First-principles data

1. InGaZnO4 (amorphous, low density, 5.24 g/cm³), O atom (bonded to 1 In and 2 Ga at 1.83 to 2.12 Å), quenched, defect-free, sample ID 5: LAK on r2SCAN geometries (remark: such values missed their lab check; a learned potential made the glass) nuclear quadrupole coupling constant C_Q of ¹⁷O 4.89 MHz